Calculated properties

reduced-density amorphous InGaZnO4 (ρ = 4.75 g cm⁻³), Zn atom (bonded to 4 O; 3.36 Å from the defect) at an O vacancy holding one H (charge -1; as H on metal; the missing O was bonded to 2 In and 1 Ga; nearest metals Ga at 1.9 Å, In at 2.0 Å, In at 2.2 Å, Zn at 3.3 Å and Zn at 3.4 Å) by r²SCAN (remark: not checked against measurements; a learned potential made the glass; the structure isn't a minimum in HSE06; metals trap two of the electrons, and in HSE06 such forms are almost never as stable as charge +1; without the cell's charged background, about 0.2 eV higher per unit of positive charge; with the core hole its sign may differ) -> initial-state chemical shift of the Zn 1s binding energy from its mean in the defect-free film -0.31 eV, defect-induced initial-state shift in the Zn 1s binding energy of the same atom -0.07 eV
amorphous multicomponent oxide with In, Ga and Zn cations in a mole ratio of 1:2:1, Zn atom (bonded to 4 O; 3.10 Å from the defect) at an O vacancy holding one H (charge -1; as H on metal; the missing O was bonded to 1 In, 1 Ga and 1 Zn; nearest metals Ga at 1.7 Å, In at 2.1 Å, Zn at 2.5 Å, Ga at 2.9 Å and Ga at 3.1 Å) by r²SCAN (remark: not checked against measurements; a learned potential made the glass; it may ionize in a larger cell; metals trap two of the electrons, and in HSE06 such forms are almost never as stable as charge +1; without the cell's charged background, about 0.2 eV higher per unit of positive charge; with the core hole its sign may differ) -> initial-state chemical shift of the Zn 1s binding energy from its mean in the defect-free film 0.52 eV, defect-induced initial-state shift in the Zn 1s binding energy of the same atom 0.27 eV
amorphous In-Ga-Zn oxide (In:Ga:Zn = 2:1:3), Zn atom (bonded to 4 O; to 5 O without the defect; 2.25 Å from the defect) at interstitial H (charge +1; as a hydroxyl; nearest metals Zn at 2.3 Å, Zn at 2.3 Å, Zn at 2.7 Å, Zn at 2.7 Å and Ga at 2.8 Å) by r²SCAN (remark: not checked against measurements; a learned potential made the glass; without the cell's charged background, about 0.2 eV higher per unit of positive charge; with the core hole its sign may differ) -> initial-state chemical shift of the Zn 1s binding energy from its mean in the defect-free film -0.20 eV, defect-induced initial-state shift in the Zn 1s binding energy of the same atom 0.34 eV
amorphous multicomponent oxide with In, Ga and Zn cations in a mole ratio of 2:3:1, Zn atom (bonded to 4 O; 3.95 Å from the defect) at an O vacancy holding one H (charge +1; as H on metal; the missing O was bonded to 2 In and 1 Ga; nearest metals Ga at 1.7 Å, In at 2.1 Å, In at 3.3 Å, In at 3.5 Å and Ga at 3.6 Å) by r²SCAN (remark: not checked against measurements; a learned potential made the glass; without the cell's charged background, about 0.2 eV higher per unit of positive charge; with the core hole its sign may differ) -> initial-state chemical shift of the Zn 1s binding energy from its mean in the defect-free film 0.22 eV, defect-induced initial-state shift in the Zn 1s binding energy of the same atom 0.01 eV
amorphous InZnO_x (In/Zn = 1/3), Zn atom (bonded to 4 O; 2.69 Å from the defect) (the lower in shift of 2 such) at an O vacancy holding one H (charge +1; as H on metal; the missing O was bonded to 2 In and 1 Zn; nearest metals Zn at 1.8 Å, In at 2.1 Å, Zn at 2.7 Å, In at 2.7 Å and Zn at 2.9 Å) by r²SCAN (remark: not checked against measurements; a learned potential made the glass; includes a lasting rearrangement of the glass; without the cell's charged background, about 0.2 eV higher per unit of positive charge; with the core hole its sign may differ) -> initial-state chemical shift of the Zn 1s binding energy from its mean in the defect-free film -0.18 eV, defect-induced initial-state shift in the Zn 1s binding energy of the same atom 0.14 eV
amorphous multicomponent oxide with In, Ga and Zn cations in a mole ratio of 3:1:1, Zn atom (neighbours O at 1.88, 1.96 and 1.97 Å; H at 1.68 Å; nearest metal Zn at 2.88 Å; 1.68 Å from the defect) at an O vacancy holding two H (charge 0; as two H on metals; the missing O was bonded to 3 In; nearest metals In at 2.0 Å, In at 2.2 Å, In at 2.5 Å, Zn at 2.6 Å and In at 3.6 Å) by r²SCAN (remark: not checked against measurements; a learned potential made the glass; with the core hole its sign may differ) -> initial-state chemical shift of the Zn 1s binding energy from its mean in the defect-free film 0.11 eV, defect-induced initial-state shift in the Zn 1s binding energy of the same atom 0.29 eV
amorphous multicomponent oxide with In, Ga and Zn cations in a mole ratio of 1:3:6, Zn atom (bonded to 3 O; 1.44 Å from the defect) at an O vacancy holding one H (charge -1; as H on metal; the missing O was bonded to 1 Ga and 3 Zn; nearest metals Zn at 1.4 Å, Zn at 1.4 Å, Zn at 1.6 Å, Zn at 3.4 Å and Zn at 3.4 Å) by r²SCAN (remark: not checked against measurements; a learned potential made the glass; metals trap two of the electrons, and in HSE06 such forms are almost never as stable as charge +1; without the cell's charged background, about 0.2 eV higher per unit of positive charge; with the core hole its sign may differ) -> initial-state chemical shift of the Zn 1s binding energy from its mean in the defect-free film 0.42 eV, defect-induced initial-state shift in the Zn 1s binding energy of the same atom 0.14 eV
amorphous multicomponent oxide with In, Ga and Zn cations in a mole ratio of 2:1:1, Zn atom (bonded to 4 O; 3.50 Å from the defect) at interstitial H (charge +1; as a hydroxyl; nearest metals In at 2.6 Å, In at 2.8 Å, Ga at 2.8 Å, In at 2.9 Å and Ga at 3.1 Å) by r²SCAN (remark: not checked against measurements; a learned potential made the glass; without the cell's charged background, about 0.2 eV higher per unit of positive charge; with the core hole its sign may differ) -> initial-state chemical shift of the Zn 1s binding energy from its mean in the defect-free film 0.54 eV, defect-induced initial-state shift in the Zn 1s binding energy of the same atom 0.07 eV